Q: What does PBE give for MnFe2Ni (Pmmm)?
A: The spin polarisation near the Fermi level is -13.04 % and the largest spin moment on one atom is 2.931 μB.

Task: estimate the PBE result for SnPbZrRuO6 (R3m) (superlattice with a 2 + 2 repeat) (remark: doubtful).
Answer: spin polarisation near the Fermi level -66.89 %

Q: What does PBEsol give for Bi2FeRuO6 (R3) (superlattice with a 2 + 2 repeat) (remark: doubtful)?
A: The spin polarisation near the Fermi level is -14.32 % and the largest spin moment on one atom is 3.694 μB.

Q: What does PBE+D3(BJ) give for VGeSe4 (P-3m1) (superlattice with a 1 + 1 repeat)?
A: The spin polarisation near the Fermi level is 40.66 % and the largest spin moment on one atom is 1.054 μB.

Task: estimate the LDA (VWN) result for Mn2Fe2Pt2CoNi (Pm) (superlattice with a 1 + 1 repeat).
Answer: spin polarisation near the Fermi level -4.75 % and largest spin moment on one atom 2.492 μB